Calculated properties

1. interstitial hydrogen in amorphous indium gallium oxide (In:Ga = 1:5), sample-averaged: HSE06 + transition-state theory with r2SCAN prefactors (remark: a learned potential made the glass; the activation energy is too high, to judge by measurements) lg(D / cm² s⁻¹) at 100 °C, Fermi level at EC, with trapping at charge -1 -19.8, lg(D / cm² s⁻¹) at 200 °C, Fermi level at EC, with trapping at charge -1 -15.8, lg(D / cm² s⁻¹) at 300 °C, Fermi level at EC, with trapping at charge -1 -13.3, lg(D / cm² s⁻¹) at 400 °C, Fermi level at EC, with trapping at charge -1 -11.5
2. unimolecular decomposition of HfF⁻ to Hf and F⁻ in vacuum: ωB97M-V//ωB97X-D3(BJ) (remark: not checked against measurements; an atom's spin-orbit lowering may be too small; more diffuse functions might bind the anion more; the ion is at best metastable) dissociation energy (T = 0 K) 3.52 eV
3. diamond-cubic germanium, substitutional hydrogen dopant, q = -3, H displaced from the lattice site on relaxation, similar to a vacancy–interstitial complex: DFT-r2SCAN (remark: rough, as its electronic state depends on the k-points; rough, as an atom is too loosely held to be harmonic; sensitive to a small gap between the defect's levels) H–Ge bond-stretching force constant (closest Ge atom among the neighbours of H and of its original site) 13.8 eV/Å², k_stretch(H–Ge) for the 2nd–4th closest Ge to H among those adjacent to it or to its initial site 0.1 eV/Å², H–Ge stretching force constant for the 5th to 7th nearest Ge among the neighbors of H and of its initial site 0.3 eV/Å²
4. Y adatom on free-standing graphene with a divacancy, as adsorbed: r2SCAN+rVV10 (remark: this method missed its lab check) perpendicular distance from the mid-plane of the sheet 1.40 Å